Simulation summary

PET-OMat-S (machine-learned potential) run on Mg1 O6 Sc2 Sn1 (space group R3), Ag on the Mg site, 1-in-4 replacement finished: substitution energy = 6.20 eV
r²SCAN run on I2 S2 Zr1, As on the S site (site 2 of 2) in a sheet, 1-in-12 replacement finished: substitution energy = 1.49 eV
r²SCAN+SOC run on Ge3 Se4 Te1 Y8 (space group R3̄m), S on the Se site (site 1 of 2), 1-in-8 replacement (remark: doubtful: it includes the strain energy of another functional's geometry) finished: substitution energy = -0.50 eV
optB88-vdW run on Al2 Hf2 Pt1 (space group P4/mbm), Ga on the Al site, 1-in-16 replacement (remark: doubtful: it includes the strain energy of another functional's geometry) finished: substitution energy = 0.06 eV